At the r²SCAN+D3(BJ) level, V₄O₉N (#1) (close dopant pair) shows a lattice parameter a of 7.279 Å, a cell parameter along the b axis of 7.520 Å, a lattice constant c of 7.643 Å and a shortest N···N pair distance d_min of 2.670 Å.

According to PBEsol, a (1 0 0)-oriented U₂Ir₂Sn surface (#127) (3.8 Å slab) has an average nearest-neighbor distance ⟨dNN⟩ of 2.645 Å, a vertical distance between the film's topmost and bottommost nuclei of 2.052 Å and a minimum nearest-neighbour distance of 2.611 Å.

According to r2SCAN, a free-standing 2D crystal of HfZrV₂Se₈ (#12) (2L) has a magnetic moment per atom of 0.2 Bohr magnetons per atom.

At the MS-PBEl level, MgHfAs (Fmmm) shows an average DOS within approximately ±0.4 eV of the Fermi level of 0.387 states/eV per atom.

At the PET-OMat-S (machine-learned potential) level, a neutral Ni vacancy in CaNiSi3 (I4mm) (25-atom cell, from the pure elements) shows a ΔEf of 2.6 eV.

According to PBEsol, a (1 1 0)-oriented MoFe₂Al surface (#225) (8.2 Å slab) (remark: not the ground state) has an average nearest-neighbor distance ⟨dNN⟩ of 2.416 Å, a vertical distance between the film's topmost and bottommost nuclei of 6.497 Å and a minimum nearest-neighbour distance of 2.354 Å.

According to HSE06, an antimony-on-tin substitution in Au₂Cu₂Sn (#127) (1-in-6 replacement) has an energy of substitution of 0.3 eV.

At the r²SCAN+rVV10 level, Si substituting for Se (site 1 of 2) in 4Hb-TaSe2 (P63/mmc) (1 in 24) shows an average DOS within approximately ±0.4 eV of the Fermi level of 0.507 states/eV per atom.

At the rVV10 level, a sheet of WSSe (Pm) (2 layers) shows a cleaving energy of 0.5 J/m².

According to PBEsol+DMFT, an oxygen-on-phosphorus substitution in LaNiP (#194) (1-in-12 replacement) has a largest long-lived d-shell local moment in the paramagnetic state of 0.050 μB and a maximum instantaneous local moment of a d shell of 0.998 μB.

According to PBEsol, In substituting for Zn in SrZnCl4 (C2/c) (1 in 4) has a total spin magnetic moment of the cell of 1 μB and a maximum site-projected spin moment of 0.365 μB.

According to r2SCAN, a titanium-on-tungsten substitution in wolframite-type magnesium tungstate (#13) (1-in-8 replacement) (remark: doubtful: two programs disagree under PBEsol) has an energy of substitution of 2.2 eV.

At the DD-r²SCANH level, enargite-type copper thiophosphate shows a calculated largest gap near EF of 2.216 eV and a calculated energy separation between the highest filled and lowest empty states of 2.216 eV.

At the HSE06 level, ordered Ga₀.₄Al₀.₆As (#8) shows a calculated direct gap Eg,dir of 2.167 eV.

At the PET-OMat-S (machine-learned potential) level, the (111) surface of PdZn3 (Pm-3m) (6.6 Å film) shows a surface energy σ of 0.8 J/m².

According to r2SCAN, Ta3MoIr8Co4 (Cm) has an average distance d_avg from Ta to the 12 nearest atoms of 2.710 Å and an average distance d_avg from Mo to the 12 nearest atoms of 2.690 Å.